[LDA] MgInAl10 (C2/m) (remark: doubtful: it includes the strain energy of another functional's geometry): energy of mixing ΔE_mix (reference states: InAl5 and MgAl5, both in space group P2/m) = -10.55 meV atom⁻¹